Simulation summary

With r2SCAN+rVV10, we obtain for the Zr_Fe defect (site 1 of 2) in ferroferric oxide in Amm2 (site fraction 1/18) a density of states within about 0.4 eV of the Fermi level of 0.309 states/eV per atom, a spin polarisation near the Fermi level of -18.75 %, a net spin moment of the cell of 4.588 μB and a largest spin moment on one atom of 3.834 μB.
Calculations on the HfTi2Zn3(1 1 0) surface in P4/mmm (film 8.9 angstroms in thickness) with r2SCAN yield a work function of 4.20 eV.
Calculations on the DyNi2P2(1 0 0) surface in I4/mmm (film 3.8 angstroms in thickness) with MACE-MPA-0 (machine-learned potential) yield a surface energy of 1.38 J/m2.
With r2SCAN+SOC, we obtain for the MgZn4S4Se(1 0 0) surface in Imm2 (film 7.7 angstroms in thickness) (remark: doubtful: it includes the strain energy of another functional's geometry) a surface energy of 0.53 J/m2.